hexagonal TaSi₂ (cell and coordinates from the r²SCAN meta-GGA) was studied in r²SCAN+SOC, where its areal ballistic conductance for transport normal to the (0001) plane equals 0.332 ×10¹⁵ S/m², its areal ballistic conductance for transport normal to the (10-10) plane equals 0.358 ×10¹⁵ S/m², its areal ballistic conductance for transport normal to the (11-20) plane equals 0.371 ×10¹⁵ S/m² and its areal ballistic conductance for transport normal to the (10-11) plane equals 0.383 ×10¹⁵ S/m². Within DFT-HSE06, LaNi [No. 63] (relaxed using the r2SCAN functional, a the shortest axis and b the longest) is found to have an areal ballistic conductance for transport normal to the (111) plane of 0.674 ×10¹⁵ S/m². LuCd₂ [No. 191] (cell and coordinates from the r²SCAN meta-GGA) was studied in LAK (remark: the lattice has imaginary phonons at 295 K in one or more functionals), where its areal ballistic conductance for transport normal to the (0001) plane equals 0.820 ×10¹⁵ S/m², its areal ballistic conductance for transport normal to the (10-10) plane equals 0.587 ×10¹⁵ S/m², its areal ballistic conductance for transport normal to the (11-20) plane equals 0.604 ×10¹⁵ S/m² and its areal ballistic conductance for transport normal to the (10-11) plane equals 0.791 ×10¹⁵ S/m². La7Ni16 [I-42m] (r2SCAN structure) was studied in DFT-r2SCAN, where its areal ballistic conductance for transport normal to the (001) plane equals 0.230 ×10¹⁵ S/m², its areal ballistic conductance for transport normal to the (100) plane equals 0.220 ×10¹⁵ S/m², its areal ballistic conductance for transport normal to the (110) plane equals 0.225 ×10¹⁵ S/m², its areal ballistic conductance for transport normal to the (101) plane equals 0.229 ×10¹⁵ S/m² and its areal ballistic conductance for transport normal to the (111) plane equals 0.230 ×10¹⁵ S/m². Within DFT-PBEsol, RhSi [No. 62] (remark: not checked against measurements) is found to have an areal ballistic conductance for transport normal to the (111) plane of 0.300 ×10¹⁵ S/m² and an orientation-averaged ballistic conductance per unit area of 0.246 ×10¹⁵ S/m². Within DFT-HSE06, CsCl-type RuSi [Pm-3m] (r2SCAN structure) is found to have an areal ballistic conductance for transport normal to the (001) plane of 0.435 ×10¹⁵ S/m², an areal ballistic conductance for transport normal to the (110) plane of 0.436 ×10¹⁵ S/m² and an areal ballistic conductance for transport normal to the (111) plane of 0.440 ×10¹⁵ S/m². LaZn₂ [No. 74] (relaxed using the r2SCAN functional, a the shortest axis and b the longest) was studied in DFT-PBEsol, where its areal ballistic conductance for transport normal to the (111) plane equals 0.538 ×10¹⁵ S/m². Within DFT-HSE06, CaZnSn [No. 186] (cell and coordinates from the r²SCAN meta-GGA) is found to have an areal ballistic conductance for transport normal to the (0001) plane of 0.0512 ×10¹⁵ S/m², an areal ballistic conductance for transport normal to the (10-10) plane of 0.0756 ×10¹⁵ S/m², an areal ballistic conductance for transport normal to the (11-20) plane of 0.0765 ×10¹⁵ S/m² and an areal ballistic conductance for transport normal to the (10-11) plane of 0.0711 ×10¹⁵ S/m². Au₂TiAl [No. 225] was studied in DFT-PBEsol (remark: not checked against measurements; the lattice has imaginary phonons at 295 K in one or more functionals), where its areal ballistic conductance for transport normal to the (001) plane equals 0.592 ×10¹⁵ S/m², its areal ballistic conductance for transport normal to the (110) plane equals 0.613 ×10¹⁵ S/m², its areal ballistic conductance for transport normal to the (111) plane equals 0.646 ×10¹⁵ S/m² and its orientation-averaged ballistic conductance per unit area equals 0.618 ×10¹⁵ S/m². Within DFT-r2SCAN, CaAl2Ge2 [P-3m1] (r2SCAN structure) (remark: its Fermi surface is small, so slight doping could change this greatly) is found to have an areal ballistic conductance for transport normal to the (0001) plane of 0.0212 ×10¹⁵ S/m², an areal ballistic conductance for transport normal to the (10-10) plane of 0.0386 ×10¹⁵ S/m², an areal ballistic conductance for transport normal to the (11-20) plane of 0.0391 ×10¹⁵ S/m² and an areal ballistic conductance for transport normal to the (10-11) plane of 0.0362 ×10¹⁵ S/m². CaPtAl [Pnma] (r2SCAN structure, axes b < a < c) was studied in r²SCAN+SOC, where its areal ballistic conductance for transport normal to the (111) plane equals 0.481 ×10¹⁵ S/m². Within DFT-r2SCAN, YPtGe [No. 62] (after r2SCAN structural relaxation, unit cell with b < a < c) is found to have an areal ballistic conductance for transport normal to the (111) plane of 0.479 ×10¹⁵ S/m².